Simulation summary

r2SCAN gives a (110) slab of La-Cu-Zn compound La4CuZn (P4/mmm) (10.5 Å thick film) a surface energy γ of 0.78 J/m2. HSE03 predicts that a (010) slab of rubidium iridium oxide Rb4IrO4 (C2/m) (6.5 Å thick film) (remark: doubtful: it includes the strain energy of another functional's geometry) has a surface energy γ of 0.42 J/m2.